Calculated properties

ScSb3SeTe5, 2D sheet; DFT (LDA) (remark: doubtful); ionization energy 5.41 eV
AlBSb2, sheet; DFT (PBE); ionization energy 4.82 eV
WMoS4, 2D sheet; RPBE; ionization energy 5.61 eV
ZrSSe, sheet, +1% biaxial strain in its plane; hybrid DFT (HSE06) (remark: doubtful); ionization energy 6.30 eV
SnSSe, 2D sheet; hybrid DFT (HSE06) (remark: doubtful); ionization energy 6.83 eV
GaS, 2D sheet; DFT (PBEsol); ionization energy 6.24 eV
GeS, 2D sheet, -1.5% biaxial strain in its plane; HSE06@PBE; ionization energy 5.25 eV
Ba5SnO6, 2D sheet; HSE06@PBE (remark: doubtful); ionization energy 2.27 eV
CrSBr, 2D sheet, +2.4% uniaxial strain in its plane, at right angles to a shortest lattice vector, other dimensions held; DFT (r2SCAN); ionization energy 6.66 eV
WSeTe, 2D sheet, -1.2% biaxial strain in its plane; WC; ionization energy 4.74 eV
GeSe, 2D sheet, on the lattice of GeS; DFT (r2SCAN); ionization energy 3.60 eV
PbO, 2D sheet; DFT (r2SCAN); ionization energy 4.94 eV
SnBiSbSe4, 2D sheet; DFT (PBE) (remark: doubtful); ionization energy 5.52 eV
HfZrSe4, 2D sheet; hybrid DFT (HSE06); ionization energy 5.89 eV
WS2, sheet; DFT (PBEsol); ionization energy 5.74 eV
GaTeCl, 2D sheet; PW91; ionization energy 6.63 eV